First-principles data

hybrid DFT (HSE06) predicts that C incorporated on the O sublattice next to an O vacancy in alpha-Al2O3 in R-3c (charge +1, spin 1/2, about C1 symmetry, nucleus: O with 4 Al at 1.87 to 1.98 Å, 2.82 Å from the atom with the most spin) has a principal ¹⁷O hyperfine value (smallest in size) of -6.62 MHz, a principal ¹⁷O hyperfine value (middle in size) of -6.84 MHz, a principal ¹⁷O hyperfine value (largest in size) of -15.6 MHz and a core-polarization part of the isotropic ¹⁷O hyperfine coupling of 1.97 MHz.

hybrid DFT (HSE06) gives Co incorporated on the Hf sublattice in monoclinic HfO2 (charge +2, spin 3/2, about C1 symmetry, nucleus: O with 1 Co at 1.84 Å and 2 Hf at 2.11 to 2.15 Å, 1.84 Å from the atom with the most spin) (remark: a lower, rearranged state exists; the ground state is unsure) a principal ¹⁷O hyperfine value (smallest in size) of -4.72 MHz, a principal ¹⁷O hyperfine value (middle in size) of 4.88 MHz, a principal ¹⁷O hyperfine value (largest in size) of -9.66 MHz and a core-polarization part of the isotropic ¹⁷O hyperfine coupling of 1.12 MHz.

hybrid DFT (HSE06) gives C incorporated on the Si sublattice next to F incorporated on the O sublattice in alpha-quartz SiO2 in P3221 (charge 0, spin 1/2, about C1 symmetry, nucleus: O with 1 C at 1.34 Å and 1 Si at 1.60 Å, 1.34 Å from the atom with the most spin) a principal ¹⁷O hyperfine value (smallest in size) of -25.1 MHz, a principal ¹⁷O hyperfine value (middle in size) of -26.0 MHz, a principal ¹⁷O hyperfine value (largest in size) of -72.1 MHz and a core-polarization part of the isotropic ¹⁷O hyperfine coupling of 10.8 MHz.